Computed values

The (001) surface of CsGa2RuO6 in Cmcm was studied in r²SCAN+rVV10 (remark: may be polar), where its surface formation energy equals 0.83 J/m².
Within r²SCANh, Ba20AgW6ReO42 in R-3 is found to have a net magnetization of 0.00 μB per atom.
Ge3Te5 in P-3m1 was studied in r2SCAN, where its atomic volume equals 29.5 Å^3/atom.
Cd2ZnTe2Se in Cmc21 was studied in r²SCAN+rVV10, where its modulus of rigidity (G) equals 17 GPa and its E equals 45 GPa.
Within r²SCAN+U, ZnV$_7$O$_{16}$ in P-4 is found to have a density of 3.46 g/cm³ and an energy relative to competing phases of 67 meV/atom.
Within PET-MAD, by classical dynamics at 300 K, Rb3Y18Sn4Se17 in C2/m (temperature: 1200) is found to have a linear thermal expansivity at 300 K by molecular dynamics using a universal machine-learned force field of 14.5 ppm/°C.
Within r2SCAN, IrSn$_2$Ge in Cmce is found to have an atomic volume of 20.2 Å^3/atom.
Within r²SCAN+rVV10, Zn$_3$WO$_6$ in R3 is found to have a compression modulus of 156 GPa.